MnIrAl₂ (space group I4/mmm, no. 139) | r2SCAN meta-GGA | formation energy -0.7 eV/atom
HfPt6Ag (space group R3m) | r2SCAN meta-GGA | density 19.01 g/cm³ | cohesive energy 6.00 eV/atom | states at Fermi level 0.70 per eV per atom
Sn₄B₂O₁₁ (space group P2/c, no. 13) | HSE06 hybrid DFT | theoretical band gap 3.3 eV
Mg₃Ga₆As₈ (space group P4̄2m, no. 111) | r2SCAN meta-GGA | shear modulus 40 GPa | Young's modulus 100 GPa
FeAl(AsO₄)₂ (space group C2/m, no. 12) | r2SCAN+U | largest atomic moment 3.98 μB | magnetisation 0.00 T | lead of parallel spins over the best other order -5 meV per magnetic atom
NbVO5 (space group P4/n) | r2SCAN+rVV10 | volume 13 Å³/atom
Ga₄Si₃P₃N₁₃ (space group P4̄3n, no. 218) | GGA-PBEsol | bulk modulus 177 GPa
ordered Ge₀.₁Si₀.₉ (space group C222₁, no. 20) | r2SCAN+rVV10 | net magnetic moment 0.0 μB/atom